Simulation summary

Formula & Symmetry & Case & Functional & Remark & Result & observed \\
\hline
NbSSe & R3m & sheet, 1 layer & LDA & - & electronic density of states near the Fermi level (within about 0.2 eV) 0.901 states/eV per atom & - \\
Sc3CdAg2Sn3 & Amm2 & - & PBEsol & - & atomic volume 21 Å³ per atom & - \\
TaTiC2 & P4/mmm & (110) surface plane, slab thickness = 8.8 Å & revPBE & - & electronic density of states near the Fermi level (within about 0.2 eV) 0.242 states/eV per atom & - \\
ZrTiV2Si8 & C222 & - & AM05 & - & formation energy -0.6 eV atom⁻¹ & - \\
NiSn & Pnma & (010) surface, 9.5 Å film & r2SCAN+rVV10 & - & work function Φ 4.7 eV & - \\
body-centered cubic V & - & (110) surface plane, slab thickness = 8.5 Å & PBEsol & doubtful: it includes the strain energy of another functional's geometry & specific surface energy 2.6 J/m² & V (bcc, Im-3m): mean surface energy 2.5 J/m² \\
Co2Al5 & C2/m & (110) surface plane, slab thickness = 10.4 Å & r2SCAN & doubtful: it includes the strain energy of another functional's geometry & specific surface energy 1.9 J/m² & - \\
Ta2NbRu3 & P4/mmm & - & PBEsol & - & formation energy -0.3 eV atom⁻¹ & - \\
GaVC2 & P63mc & - & PBEsol & - & calculated largest gap near EF 0.417 eV; calculated occupied-unoccupied gap 0.417 eV & - \\
W2MoSi6 & Fmmm & - & SevenNet-0 (machine-learned potential) & without LO-TO splitting & highest optical phonon frequency at Γ 352 cm^-1 & - \\
ordered CdSe0.75Te0.25 & P3m1 & Sb replacing Cd (Sb_Cd) (site 2 of 4), 1/16 substitution & BLYP+D3(BJ) & doubtful: it includes the strain energy of another functional's geometry & energy of substitution 2.3 eV & - \\
ordered In0.2Ga0.8As & R3m & (11-20) surface plane, slab thickness = 4.1 Å & PBEsol & - & conduction band minimum below the vacuum level 3.7 eV & - \\
Ag5In3 & P-3m1 & (11-20) surface plane, slab thickness = 7.8 Å & PET-OMat-S (machine-learned potential) & - & specific surface energy 0.5 J/m² & - \\
CuAl2-type Zr2Ni & - & - & LDA & - & electronic density of states near the Fermi level (within about 0.2 eV) 1.089 states/eV per atom & - \\
InGaPSb & R3m & (11-20) surface plane, slab thickness = 6.4 Å & PBE+D3 & - & IP 4.9 eV & - \\
wurtzite InN & - & (10-10) surface plane, slab thickness = 12.4 Å & PBE & - & IP 5.1 eV & - \\
ordered Al0.75In0.25N & Cmmm & - & SevenNet-l3i5 (machine-learned potential) & - & bulk modulus B0 240 GPa & - \\
In2Al2P3Bi & Pm & neutral Al-on-In antisite (next to 1 Bi and 3 P), 32-atom cell, from the pure elements & LDA & doubtful: it includes the strain energy of another functional's geometry & defect formation energy -0.5 eV & - \\
BaSrZrTiO6 & F-43m & - & SevenNet-l3i5 (machine-learned potential) & doubtful: the cell and its end members may not have kept one structure & ΔE_mix vs. R3m BaSrTi2O6 and R3m BaSrZr2O6 0.447 meV atom⁻¹ & - \\
Li4Fe4P2SbAs & I4mm & - & PBEsol & - & atomic volume 14 Å³ per atom & - \\
Ti2Sn2Te3SSe4 & - & sheet & MACE-MPA-0 (machine-learned potential) & doubtful: the cells may differ in a second way, such as a distortion that only some of them made, so their differences needn't come from the stated change & formation energy -0.6 eV atom⁻¹ & - \\
SrZn2Sb2 & P-3m1 & neutral vacant Sr site (Va_Sr), 30-atom supercell, elemental reference states & MACE-MPA-0 (machine-learned potential) & - & defect formation energy 2.9 eV & - \\
Sc2Sb2S3Te3 & Cm & two-dimensional structure, thickness 1 layer & rev-vdW-DF2 & doubtful & conduction band minimum below the vacuum level 4.5 eV & - \\
ZrNbN2 & P-6m2 & (11-20) surface, 9.2 Å film & PBE & - & work function Φ 3.8 eV & - \\